1. the gas-phase dissociation Sc(OH)2⁻ → Sc(OH)⁻ + OH: ωB97M-V//ωB97X-D3(BJ) (remark: not checked against measurements) dissociation energy D_0 5.21 eV